Simulation summary

| Formula | Space group | System | experimental value | Method | Remark | top zone-centre optical mode [1/cm] |
|---|---|---|---|---|---|---|
| cooperite (platinum(II) sulfide) | - | ε = -1.5% along [100], all other strain components zero | - | PBEsol0+SOC | without LO-TO splitting | 504 |
| Sc2ZrN3 | Immm | -1% uniaxial strain along [010] | - | SevenNet-l3i5 (machine-learned potential) | without LO-TO splitting | 531 |
| CrB-type scandium monosilicide | - | ε = -3% along [010], all other strain components zero | - | GAM | without LO-TO splitting | 493 |
| B2 RuTi | - | under +6.75% shear between [001] and [110] | - | PET-OMAD-S (machine-learned potential) | without LO-TO splitting | 236 |
| B4PAs2Sb | R3m, No. 160 | under biaxial strain of +1% in the (11-20) plane | - | SevenNet-l3i5 (machine-learned potential) | without LO-TO splitting | 716 |
| Ti-Cd compound Ti2Cd | I4/mmm, No. 139 | - | - | DFT-r2SCAN | without LO-TO splitting | 277 |
| rutile vanadium dioxide | P42/mnm, No. 136 | uniaxially strained by +1% along [110] | unstrained VO2 (low-temperature phase, P21/c): highest zone-centre phonon 710 cm⁻¹ (infrared-active, E perpendicular to a_m, infrared spectroscopy) | DFT-r2SCAN | without LO-TO splitting | 633 |
| HfTiS2Se2 | P-3m1, No. 164 | under an applied pressure of 6 GPa | - | rVV10 | without LO-TO splitting | 343 |